| Crystal | System | Functional | Average DOS within approximately ±0.4 eV of the Fermi level [states/eV per atom] |
|---|---|---|---|
| AlB2-type molybdenum diboride | copper substitutional on molybdenum, 12.5% Cu | WC | 0.453 |